Computed values

- a-InGaZnO₄ obtained at a quenching rate of 270 K ps⁻¹, Ga atom (neighbours O at 1.79, 1.89 and 1.90 Å; nearest metal Ga at 2.98 Å; 1.7 Å from the defect) with the most spin in its sphere at an O vacancy (charge +1; the missing O was bonded to 1 In, 1 Ga and 2 Zn; nearest metals Ga at 1.7 Å, In at 2.4 Å, Zn at 2.4 Å, Zn at 2.9 Å and Zn at 3.4 Å): LAK on r2SCAN geometries (remark: a learned potential made the glass; the structure isn't a minimum in HSE06; this form is never the stable one in HSE06) Ns↑ − Ns↓ in the atom's PAW sphere 0.079 electrons, atomic p spin population (PAW sphere) 0.091 electrons, d-orbital spin population in the atom's PAW sphere 0.012 electrons